Calculated properties

La2Cu7Al (No. 115) was studied in r2SCAN, where its Im ε_inter at ħω = 0.5 eV equals 128, its Im ε_inter at ħω = 0.75 eV equals 57, its Im ε_inter at ħω = 1 eV equals 41, its Im ε_inter at ħω = 1.25 eV equals 32, its Im ε_inter at ħω = 1.5 eV equals 20 and its Im ε_inter at ħω = 2 eV equals 13.

KCu3S2 (No. 12) was studied in r2SCAN, where its mean Bader atomic volume of potassium equals 20.2 Å3, its mean Bader atomic volume of copper equals 12.7 Å3 and its mean Bader atomic volume of sulfur equals 24.1 Å3.

Within r2SCAN, LaMn2Al10 (Cmcm) is found to have a density of states at the Fermi energy of 0.37 per eV per atom.

Tl2TiCl5 (No. 47) was studied in r2SCAN+U+rVV10, where its formation energy per atom equals -1.52 eV per atom.